First-principles data

formula	space group	system	functional	remark	result
TiMo2NbS8	Imm2	neutral Mo vacancy, 24-atom cell	r2SCAN+D3(BJ)	doubtful: the cell, or its vacuum, may be too small for this result	density of states N(E) averaged over approximately EF ± 0.4 eV 0.348 states/eV per atom; degree of spin polarisation around EF 10.32 %; net magnetic moment of the simulation cell (spin only) 2.584 μ_B
4Hb-tantalum disulfide	P63/mmc	Mg on the Ta site (site 1 of 2), site fraction 1/12	r2SCAN+D3(BJ)	-	unit-cell parameter a 3.369 Å; lattice parameter c 23.69 Å; ⟨d⟩ from the doped site to its 6 NNs 2.498 Å; relative change in volume per atom 1.363 %